LaY2Al9 (space group R-3m) by DFT (PBEsol) → B_0 80 GPa
Ti2Cr2CN (space group Imma) by MACE-MPA-0 (machine-learned potential) → B_0 245 GPa
LaPtP (space group P-6m2) by PET-OMAD-S (machine-learned potential) → B_0 125 GPa
Zn6HfO8 (space group Fm-3m) by DFT (PBEsol) → B_0 151 GPa
PbZnSn2Se4 (space group Pmmm) by MACE-MPA-0 (machine-learned potential) → B_0 50 GPa
BaAlGaTe4 (space group P-42m) by PET-OMAD-S (machine-learned potential) → B_0 24 GPa
Sc2NiZn (space group Fm-3m) by DFT (PBEsol) → B_0 100 GPa
VZn3 (space group P63/mmc) by SevenNet-0 (machine-learned potential) → B_0 95 GPa
TaW2Nb2 (space group I4/mmm) by MACE-MPA-0 (machine-learned potential) → B_0 252 GPa
Ag2LiAsTe4 (space group I-4) by DFT (PBEsol) → B_0 36 GPa
Hf6Ag5Au (space group Cmm2) by DFT (PBEsol) → B_0 137 GPa
HfAu4Zn3 (space group P4/mmm) by DFT (PBEsol) → B_0 142 GPa
NaZnCdAlSe3S (space group P1) by hybrid DFT (HSE06) → B_0 48 GPa
TaZnGaAl (space group I-4m2) by HISS → B_0 141 GPa
ordered KAuSe0.75S0.25 (space group Pm) by DFT (PBEsol) → B_0 10 GPa
L10 TaIr by DFT (PBEsol) → B_0 302 GPa
CoAgSn2 (space group P-3m1) by PET-OMat-S (machine-learned potential) → B_0 77 GPa
Sr3Ti2SnO9 (space group P-3m1) by rigid-ion Morse (force field) → B_0 164 GPa
CdCu6In (space group P-6m2) by DFT (PBEsol) → B_0 132 GPa
CuIn4AlTe8 (space group P-42m) by PET-OMat-S (machine-learned potential) → B_0 23 GPa
VNb3CN3 (space group P3m1) by DFT (PBEsol) → B_0 323 GPa
Ca3SbBrCl2 (space group P4/mmm) by DFT (PBEsol) → B_0 34 GPa
NbV2Si (space group Ama2) by PET-OMat-S (machine-learned potential) → B_0 172 GPa
Zr4InGeN2 (space group P-6m2) by hybrid DFT (HSE06) → B_0 156 GPa
Hf2NbSi (space group P4/mmm) by PET-OMAD-S (machine-learned potential) → B_0 129 GPa
NbPdS2 (space group R-3m) by DFT (PBEsol) → B_0 124 GPa
Te2P2Se (space group R-3m) by rev-vdW-DF2 → B_0 41 GPa
Ti4Al3 (space group P6/mmm) by hybrid DFT (HSE06) → B_0 125 GPa
Sn2AlTaO6 (space group R-3) by hybrid DFT (HSE06) → B_0 143 GPa
CsCl-type LiPd by DFT (PBEsol) → B_0 86 GPa
YNiGa (space group P-6m2) by MACE-MPA-0 (machine-learned potential) → B_0 90 GPa
CaMg2Pt3 (space group P4/mmm) by PET-OMat-S (machine-learned potential) → B_0 103 GPa